{"compound": "amorphous indium zinc oxide with an atomic In:Zn ratio of 2:1", "system": "In atom (bonded to 5 O; 2.58 Å from the defect) at two interstitial H from a split H2 (charge 0; as one H on metal and a hydroxyl; the metals nearest to either H are Zn at 1.6 Å, Zn at 1.7 Å, In at 2.6 Å, Zn at 2.6 Å and In at 2.6 Å)", "method": "LAK on r2SCAN geometries", "remark": "such values missed their lab check, which had only other elements; a learned potential made the glass", "quadrupole coupling C_Q of ¹¹⁵In [MHz]": -366}
{"compound": "amorphous In-Zn oxide (In:Zn = 5:1)", "system": "In atom (bonded to 4 O; 3.92 Å from the defect) at an O vacancy holding one H (charge +1; as H on metal; the missing O was bonded to 4 In; nearest metals In at 2.0 Å, In at 2.3 Å, In at 2.5 Å, In at 2.9 Å and Zn at 3.4 Å)", "method": "HSE06 on r2SCAN geometries", "remark": "such values missed their lab check, which had only other elements; a learned potential made the glass", "quadrupole coupling C_Q of ¹¹⁵In [MHz]": 379}
{"compound": "amorphous indium gallium oxide with an atomic In:Ga ratio of 2:1", "system": "In atom (bonded to 5 O and 1 H; to 5 O without the defect; 1.98 Å from the defect) at interstitial H (charge -1; as H on metal; nearest metals In at 1.8 Å, In at 2.0 Å, In at 3.0 Å, In at 3.4 Å and Ga at 3.5 Å)", "method": "HSE06 on r2SCAN geometries", "remark": "such values missed their lab check, which had only other elements; a learned potential made the glass; usually not the lowest form at this charge; includes a lasting rearrangement of the glass", "quadrupole coupling C_Q of ¹¹⁵In [MHz]": 196}
{"compound": "amorphous indium gallium oxide with an atomic In:Ga ratio of 3:1", "system": "In atom (with a share of the trapped electrons; neighbours O at 2.08, 2.08 and 2.31 Å; nearest metal In at 2.66 Å; 3.72 Å from the defect) at interstitial H (charge -1; as a hydroxyl; nearest metals In at 2.5 Å, In at 2.5 Å, In at 2.8 Å, In at 3.0 Å and In at 3.3 Å)", "method": "r2SCAN meta-GGA", "remark": "such values missed their lab check, which had only other elements; a learned potential made the glass; it may ionize in a larger cell; metals trap two of the electrons, and in HSE06 such forms are almost never as stable as charge +1; includes a lasting rearrangement of the glass", "quadrupole coupling C_Q of ¹¹⁵In [MHz]": 565, "field-gradient asymmetry η": 0.49}
{"compound": "a-InGaZnO (In:Ga:Zn = 3:2:1)", "system": "In atom (bonded to 6 O; 3.87 Å from the defect) at an O vacancy (charge 0; the missing O was bonded to 1 In and 2 Ga; nearest metals In at 1.7 Å, Ga at 1.8 Å, Ga at 2.6 Å, Ga at 3.1 Å and In at 3.8 Å)", "method": "r2SCAN meta-GGA", "remark": "such values missed their lab check, which had only other elements; a learned potential made the glass; the sign means little, as η is near 1", "quadrupole coupling C_Q of ¹¹⁵In [MHz]": 164, "field-gradient asymmetry η": 0.91}
{"compound": "amorphous In-Ga-Zn oxide (In:Ga:Zn = 3:1:1)", "system": "In atom (bonded to 6 O; 3.71 Å from the defect) (the higher in coupling of 2 such) at an O vacancy holding one H (charge -1; as H on metal; the missing O was bonded to 2 In, 1 Ga and 1 Zn; nearest metals Zn at 2.0 Å, Ga at 2.1 Å, In at 2.3 Å, In at 2.5 Å and In at 3.2 Å)", "method": "HSE06 on r2SCAN geometries", "remark": "such values missed their lab check, which had only other elements; a learned potential made the glass; it may ionize in a larger cell; metals trap two of the electrons, and in HSE06 such forms are almost never as stable as charge +1", "quadrupole coupling C_Q of ¹¹⁵In [MHz]": 223}